Within r2SCAN meta-GGA, a Ga atom (bonded to 5 O; 2.70 Å from the defect) at interstitial H (charge -1; as H on metal; nearest metals Zn at 1.6 Å, Zn at 1.7 Å, Ga at 2.7 Å, Zn at 3.1 Å and In at 3.1 Å) in low-density amorphous InGaZnO4 (5.24 g/cm³) (remark: not checked against measurements; a learned potential made the glass; usually not the lowest form at this charge; without the cell's charged background, about 0.2 eV higher per unit of positive charge; with the core hole its sign may differ) is found to have an initial-state Ga 1s core-level shift (CLS) from the mean Ga binding energy in the defect-free film of 0.00 eV and an initial-state Ga 1s core-level binding energy shift relative to the same atom in the defect-free structure of 0.09 eV.
A Ga atom (with a share of the trapped electrons; neighbours O at 1.87, 1.87 and 1.88 Å; nearest metal Ga at 2.36 Å; 4.85 Å from the defect) at an O vacancy holding one H (charge -1; as H on metal; the missing O was bonded to 3 Ga; nearest metals Ga at 1.6 Å, Ga at 1.9 Å, Ga at 2.4 Å, Ga at 3.2 Å and Ga at 3.5 Å) in glassy Ga2O3 was studied in r2SCAN meta-GGA (remark: not checked against measurements; a learned potential made the glass; metals trap two of the electrons, and in HSE06 such forms are almost never as stable as charge +1; without the cell's charged background, about 0.2 eV higher per unit of positive charge; with the core hole its sign may differ), where its initial-state Ga 1s core-level shift (CLS) from the mean Ga binding energy in the defect-free film equals -0.26 eV and its initial-state Ga 1s core-level binding energy shift relative to the same atom in the defect-free structure equals 0.07 eV.
A Ga atom (bonded to 4 O; to 5 O without the defect; 2.37 Å from the defect) at an O vacancy holding two H (charge +2; as one H on metal and a hydroxyl; the missing O was bonded to 2 In, 1 Ga and 1 Zn; nearest metals In at 1.6 Å, Ga at 2.4 Å, In at 2.5 Å, Zn at 2.8 Å and In at 3.7 Å) in amorphous mixed oxide of indium, gallium and zinc in the atomic proportions 4:1:1 was studied in r2SCAN meta-GGA (remark: not checked against measurements; a learned potential made the glass; without the cell's charged background, about 0.2 eV higher per unit of positive charge; with the core hole its sign may differ), where its initial-state Ga 1s core-level shift (CLS) from the mean Ga binding energy in the defect-free film equals 0.01 eV and its initial-state Ga 1s core-level binding energy shift relative to the same atom in the defect-free structure equals 0.13 eV.
A Ga atom (bonded to 5 O; 3.78 Å from the defect) at interstitial H (charge -1; as H on metal; nearest metals Ga at 1.5 Å, Ga at 1.8 Å, Ga at 3.0 Å, Ga at 3.1 Å and Ga at 3.2 Å) in amorphous gallium-zinc oxide (5:1 Ga:Zn) was studied in r2SCAN meta-GGA (remark: not checked against measurements; a learned potential made the glass; usually not the lowest form at this charge; without the cell's charged background, about 0.2 eV higher per unit of positive charge; with the core hole its sign may differ), where its initial-state Ga 1s core-level shift (CLS) from the mean Ga binding energy in the defect-free film equals -0.29 eV and its initial-state Ga 1s core-level binding energy shift relative to the same atom in the defect-free structure equals -0.09 eV.
A Ga atom (bonded to 6 O; 3.60 Å from the defect) at interstitial H (charge +1; as a hydroxyl; nearest metals Ga at 2.4 Å, In at 2.5 Å, Ga at 2.6 Å, In at 2.7 Å and Ga at 2.8 Å) in amorphous In-Ga oxide (In:Ga = 1:2) was studied in r2SCAN meta-GGA (remark: not checked against measurements; a learned potential made the glass; without the cell's charged background, about 0.2 eV higher per unit of positive charge; with the core hole its sign may differ), where its initial-state Ga 1s core-level shift (CLS) from the mean Ga binding energy in the defect-free film equals -0.38 eV and its initial-state Ga 1s core-level binding energy shift relative to the same atom in the defect-free structure equals 0.02 eV.
A Ga atom (neighbours O at 1.84, 1.86, 1.87, 1.88 and 2.14 Å; nearest metal Zn at 3.05 Å; 2.36 Å from the defect) at interstitial H (charge +1; as a hydroxyl; nearest metals Ga at 2.4 Å, In at 2.4 Å, Zn at 2.5 Å, Ga at 2.6 Å and Ga at 2.9 Å) in amorphous mixed oxide of indium, gallium and zinc in the atomic proportions 2:3:1 was studied in r2SCAN meta-GGA (remark: not checked against measurements; a learned potential made the glass; without the cell's charged background, about 0.2 eV higher per unit of positive charge; with the core hole its sign may differ), where its initial-state Ga 1s core-level shift (CLS) from the mean Ga binding energy in the defect-free film equals 0.08 eV and its initial-state Ga 1s core-level binding energy shift relative to the same atom in the defect-free structure equals 0.61 eV.
Within r2SCAN meta-GGA, a Ga atom (bonded to 4 O; 3.81 Å from the defect) at an O vacancy (charge 0; the missing O was bonded to 2 Ga and 1 Zn; nearest metals Ga at 1.4 Å, Ga at 1.5 Å, Zn at 2.1 Å, Ga at 2.8 Å and Ga at 3.7 Å) in amorphous mixed oxide of indium, gallium and zinc in the atomic proportions 2:1:1 (remark: not checked against measurements; a learned potential made the glass; with the core hole its sign may differ) is found to have an initial-state Ga 1s core-level shift (CLS) from the mean Ga binding energy in the defect-free film of -0.07 eV and an initial-state Ga 1s core-level binding energy shift relative to the same atom in the defect-free structure of -0.06 eV.
Within r2SCAN meta-GGA, a Ga atom (bonded to 4 O; 2.07 Å from the defect) at an O vacancy (charge +2; the missing O was bonded to 1 Ga and 3 Zn; nearest metals Ga at 2.1 Å, Zn at 2.4 Å, Zn at 2.4 Å, Zn at 2.6 Å and Zn at 2.9 Å) in amorphous mixed oxide of indium, gallium and zinc in the atomic proportions 1:3:6 (remark: not checked against measurements; a learned potential made the glass; includes a lasting rearrangement of the glass; without the cell's charged background, about 0.2 eV higher per unit of positive charge; with the core hole its sign may differ) is found to have an initial-state Ga 1s core-level shift (CLS) from the mean Ga binding energy in the defect-free film of -0.17 eV and an initial-state Ga 1s core-level binding energy shift relative to the same atom in the defect-free structure of -0.29 eV.
Within r2SCAN meta-GGA, a Ga atom (with a share of the trapped electrons; neighbours O at 1.84, 1.96 and 2.03 Å; nearest metal Zn at 2.53 Å; 1.61 Å from the defect) at an O vacancy (charge 0; the missing O was bonded to 1 In, 1 Ga and 1 Zn; nearest metals Zn at 1.5 Å, Ga at 1.6 Å, In at 2.5 Å, Ga at 3.1 Å and Ga at 3.1 Å) in amorphous mixed oxide of indium, gallium and zinc in the atomic proportions 1:3:2 (remark: not checked against measurements; a learned potential made the glass; with the core hole its sign may differ) is found to have an initial-state Ga 1s core-level shift (CLS) from the mean Ga binding energy in the defect-free film of 0.14 eV and an initial-state Ga 1s core-level binding energy shift relative to the same atom in the defect-free structure of -0.04 eV.
A Ga atom (bonded to 4 O; 3.69 Å from the defect) at interstitial H (charge -1; as a hydroxyl; nearest metals Ga at 2.4 Å, Ga at 2.5 Å, In at 2.7 Å, Ga at 2.8 Å and In at 3.0 Å) in amorphous indium-gallium oxide (3:1 In:Ga) was studied in r2SCAN meta-GGA (remark: not checked against measurements; a learned potential made the glass; it may ionize in a larger cell; metals trap two of the electrons, and in HSE06 such forms are almost never as stable as charge +1; includes a lasting rearrangement of the glass; without the cell's charged background, about 0.2 eV higher per unit of positive charge; with the core hole its sign may differ), where its initial-state Ga 1s core-level shift (CLS) from the mean Ga binding energy in the defect-free film equals 0.21 eV and its initial-state Ga 1s core-level binding energy shift relative to the same atom in the defect-free structure equals -0.17 eV.
Within r2SCAN meta-GGA, a Ga atom (bonded to 4 O; 2.52 Å from the defect) at an O vacancy (charge +2; the missing O was bonded to 2 In, 1 Ga and 1 Zn; nearest metals Zn at 1.8 Å, Ga at 2.5 Å, In at 2.6 Å, In at 2.7 Å and Zn at 3.5 Å) in amorphous In-Ga-Zn oxide (In:Ga:Zn = 4:2:3) (remark: not checked against measurements; a learned potential made the glass; the structure isn't a minimum in HSE06; without the cell's charged background, about 0.2 eV higher per unit of positive charge; with the core hole its sign may differ) is found to have an initial-state Ga 1s core-level shift (CLS) from the mean Ga binding energy in the defect-free film of -0.07 eV and an initial-state Ga 1s core-level binding energy shift relative to the same atom in the defect-free structure of 0.29 eV.
Within r2SCAN meta-GGA, a Ga atom (with a share of the trapped electrons; neighbours O at 1.85, 1.93 and 1.98 Å; nearest metal Ga at 2.41 Å; 4.66 Å from the defect) at interstitial H (charge -1; as a hydroxyl; nearest metals Ga at 2.4 Å, Zn at 2.5 Å, Zn at 2.5 Å, In at 2.5 Å and Zn at 2.6 Å) in amorphous mixed oxide of indium, gallium and zinc in the atomic proportions 2:1:3 (remark: not checked against measurements; a learned potential made the glass; it may ionize in a larger cell; metals trap two of the electrons, and in HSE06 such forms are almost never as stable as charge +1; includes a lasting rearrangement of the glass; without the cell's charged background, about 0.2 eV higher per unit of positive charge; with the core hole its sign may differ) is found to have an initial-state Ga 1s core-level shift (CLS) from the mean Ga binding energy in the defect-free film of -0.02 eV and an initial-state Ga 1s core-level binding energy shift relative to the same atom in the defect-free structure of -0.11 eV.
A Ga atom (bonded to 4 O; 3.81 Å from the defect) at interstitial H (charge -1; as a hydroxyl; nearest metals Zn at 2.3 Å, Zn at 2.5 Å, In at 2.5 Å, In at 2.8 Å and Ga at 3.0 Å) in amorphous mixed oxide of indium, gallium and zinc in the atomic proportions 3:1:1 was studied in r2SCAN meta-GGA (remark: not checked against measurements; a learned potential made the glass; metals trap two of the electrons, and in HSE06 such forms are almost never as stable as charge +1; includes a lasting rearrangement of the glass; without the cell's charged background, about 0.2 eV higher per unit of positive charge; with the core hole its sign may differ), where its initial-state Ga 1s core-level shift (CLS) from the mean Ga binding energy in the defect-free film equals -0.01 eV and its initial-state Ga 1s core-level binding energy shift relative to the same atom in the defect-free structure equals 0.01 eV.
A Ga atom (bonded to 4 O; 3.01 Å from the defect) at interstitial H (charge -1; as a hydroxyl; nearest metals Zn at 2.5 Å, In at 2.6 Å, In at 2.6 Å, Zn at 2.9 Å and Ga at 3.0 Å) in amorphous mixed oxide of indium, gallium and zinc in the atomic proportions 2:2:1 was studied in r2SCAN meta-GGA (remark: not checked against measurements; a learned potential made the glass; metals trap two of the electrons, and in HSE06 such forms are almost never as stable as charge +1; includes a lasting rearrangement of the glass; without the cell's charged background, about 0.2 eV higher per unit of positive charge; with the core hole its sign may differ), where its initial-state Ga 1s core-level shift (CLS) from the mean Ga binding energy in the defect-free film equals 0.34 eV and its initial-state Ga 1s core-level binding energy shift relative to the same atom in the defect-free structure equals 0.12 eV.
Within r2SCAN meta-GGA, a Ga atom (with a share of the trapped electrons; neighbours O at 1.84, 1.88 and 2.00 Å; nearest metal Zn at 2.49 Å; 2.49 Å from the defect) at interstitial H (charge -1; as a hydroxyl; nearest metals Ga at 2.5 Å, Ga at 2.5 Å, Zn at 2.6 Å, Zn at 2.7 Å and Ga at 3.1 Å) in amorphous gallium-zinc oxide (2:1 Ga:Zn) (remark: not checked against measurements; a learned potential made the glass; metals trap two of the electrons, and in HSE06 such forms are almost never as stable as charge +1; includes a lasting rearrangement of the glass; without the cell's charged background, about 0.2 eV higher per unit of positive charge; with the core hole its sign may differ) is found to have an initial-state Ga 1s core-level shift (CLS) from the mean Ga binding energy in the defect-free film of 0.16 eV and an initial-state Ga 1s core-level binding energy shift relative to the same atom in the defect-free structure of 0.34 eV.
A Ga atom (bonded to 4 O; 4.00 Å from the defect) at an O vacancy holding one H (charge -1; as H on metal; the missing O was bonded to 1 In and 2 Ga; nearest metals Ga at 1.9 Å, Ga at 2.0 Å, In at 2.2 Å, In at 3.1 Å and Ga at 3.2 Å) in amorphous indium-gallium oxide (1:1 In:Ga) was studied in r2SCAN meta-GGA (remark: not checked against measurements; a learned potential made the glass; it may ionize in a larger cell; metals trap two of the electrons, and in HSE06 such forms are almost never as stable as charge +1; without the cell's charged background, about 0.2 eV higher per unit of positive charge; with the core hole its sign may differ), where its initial-state Ga 1s core-level shift (CLS) from the mean Ga binding energy in the defect-free film equals -0.04 eV and its initial-state Ga 1s core-level binding energy shift relative to the same atom in the defect-free structure equals 0.02 eV.